Computed values

| crystal | case | theory | remark | q_max (stable charge states) [e] | lowest charge state that is stable [e] |
|---|---|---|---|---|---|
| CdI2-type HfS2 | Br-for-S substitution | r2SCAN+rVV10 with HSE06 band edges | a further charge may be stable; this method missed its lab check | 1 | 0.00 |